Calculated properties

r2SCAN meta-GGA run on BeGa2O4 in I-42d, temperature: 300 finished: lattice thermal conductivity along c at 300 K by the Boltzmann equation in r2SCAN = 26.37 W/(m K)
perturbation theory (r²SCAN) run on ScCsTe2 in R-3m, no. 166, temperature: 900, bands: hse06, carriers: electrons, doping: 19 finished: electronic permittivity, as AMSET was given it = 6.9
r²SCAN+rVV10 run on DySb3Se4S2 in P21/m (remark: 4f moments left out) finished: net moment = 0.00 μB/atom
r²SCAN+rVV10 run on AgPt2(01-11) slab in P-3m1, no. 164 finished: surface energy = 1.80 J/m2